a Si dangling bond (backed by three O) near the interface of nitrided SiO2 on Si0.75Ge0.25(110) strained to Si, 6.1 Å into the amorphous SiO2 from interface 1, total charge 0, reaction: Si• + H2O → Si-OH + H
functional: RPBE
remark: one path at one site in one model; the bonds that change differ from those named; only one step of a longer route, starting from an intermediate; the products have a lower arrangement; not checked against measurements
energy of the final state with respect to the neutral dangling bond plus free H₂O: 0.03 eV

Ga dangling bond (two Sb and one O neighbours) near the interface of Al₂O₃ on Ga-terminated GaSb(001), 0.2 Å into the GaSb from interface 1, the upper cation-terminated (001) face of GaSb against Al2O3, total charge 0, reaction: Ga• + H2O → Ga-OH + H
functional: LC-ωPBE
remark: one path at one site in one model; the released atom ends up bonded, not free; the products have a lower arrangement; not checked against measurements
energy of the final state with respect to the neutral dangling bond plus free H₂O: -0.51 eV